First-principles data

Task: estimate the r2SCAN result for an antimony–vacancy defect pair (Sb_Si–V_Si) in diamond cubic Si (space group Fd-3m) (net magnetization 0 μB (q = +1), 1 μB (q = 0)) (remark: the spin is unsure; this method missed its lab check).
Answer: (+1/0) level relative to the valence band maximum 0.03 eV and (+1/0) level's depth below the conduction band minimum 0.74 eV

Q: What does G0W0 from r²SCAN + r²SCAN relaxation energies give for a gallium dopant on a titanium site in anatase TiO2 (space group I41/amd) (remark: the host's gap is unsure; the carriers probably lie mostly on the host's atoms; not converged with the cell's size; not checked against measurements)?
A: The (+3/+2) level relative to the valence band maximum is 0.90 eV.

Q: What does HSE06 give for interstitial Pt in ZrO2 (space group P42/nmc) (remark: a lower state may be missing; spin-orbit coupling matters here, and is left out; less sure for a partly filled d or f shell; the host's gap may be too narrow; this method missed its lab check)?
A: The (+4/+2) level relative to the valence band maximum is 2.59 eV, the (+4/+2) level's depth below the conduction band minimum is 3.15 eV, the (+2/0) level relative to the valence band maximum is 3.53 eV and the (+2/0) level's depth below the conduction band minimum is 2.21 eV.

Task: estimate the DD-RSH-CAM + a hydrogenic model with r²SCAN's band mass result for an aluminum interstitial defect in 2H-MoSe2 (space group P63/mmc) (remark: a lower state may be missing; this method missed its lab check).
Answer: (+1/0) level relative to the valence band maximum 1.33 eV and (+1/0) level's depth below the conduction band minimum 0.05 eV